DFT results

Crystal	Symmetry	System	Method	Remark	Defect formation energy [eV]
Al3NP2	C222, orthorhombic	neutral Cu interstitial (Cu_i), 24-atom cell, chemical potentials of the pure elements	r²SCAN	doubtful: it includes the strain energy of another functional's geometry	1.16
WMoS4	-	neutral S-on-W antisite in a sheet, 36-atom cell, from the pure elements	PET-MAD-S 1.6 (machine-learned potential)	-	5.79